Experimentally, LiI (Fm-3m) has a formation enthalpy of -64.6 kcal/mol (NaCl type, 298 K). AM05 predicts that rock salt LiI has a formation energy per atom of -1.17 eV per atom.